Calculated properties

PBE0-D3(BJ)/SMD//B3LYP-D4 with 12 explicit outer waters run on ionization of [Hf(C3H2O4)2(H2O)3] in water to its conjugate base [Hf(C3H2O4)2(OH)(H2O)2]⁻ and H⁺, ligand, in any protonation state: malonate (remark: the same calculation in ωB97M-V/SMD missed its lab check; the method's mean absolute error on like measurements is 2.2 log units) finished: pKa (25 °C) = 3.4
transition-state theory on HSE06-D3(BJ)//r2SCAN+rVV10 run on (0001) face of β-Si3N4 bearing 6.0 NH2 and 6.0 NH per 100 Å², reaction N-SiH2(NEt2)* + NH2 → N-SiH2(NEtCHMe)* + NH3 (hydrogen abstraction by a radical; following N-H* + SiH2(NEt2)2 → N-SiH2(NEt2)* + HNEt2; the grafted Si is bonded to one NH of the surface), 1.50 nm² cell (remark: not checked against measurements) finished: lg(r/s⁻¹) per vacant site for reaction from the gas phase at 100 °C and 1 Torr = 4.0, lg(r/s⁻¹) per vacant site for reaction from the gas phase at 200 °C and 1 Torr = 4.0, lg(r/s⁻¹) per vacant site for reaction from the gas phase at 300 °C and 1 Torr = 4.0, lg(r/s⁻¹) per vacant site for reaction from the gas phase at 400 °C and 1 Torr = 4.0
r2SCAN run on hexagonal La2O3 [P-3m1, No. 164], substitutional Co impurity at the La site, net spin 4 μB at charge 0 and 3 μB at charge -1 (remark: such values missed their lab check) finished: E_rel (q = 0, from the q = -1 geometry) = 1.08 eV, HR factor, q = 0, starting at the q = -1 geometry = 26, accepting-mode phonon energy ħΩ for charge state 0, along the 0/-1 configuration coordinate = 36 meV, E_rel (q = -1, from the q = 0 geometry) = 1.06 eV, HR factor, q = -1, starting at the q = 0 geometry = 28, accepting-mode phonon energy ħΩ for charge state -1, along the 0/-1 configuration coordinate = 32 meV
r2SCAN run on Ta5N6 [P63/mcm], Mn on N's site (remark: a structure wasn't relaxed in its final electronic state) finished: net Bader charge of manganese = 0.01 e, atomic magnetic moment of manganese = 1.86 Bohr magnetons, relaxation volume = 3.8 Å^3, d_min(Mn-N) = 2.27 Å, d_min(Mn-Ta) = 2.28 Å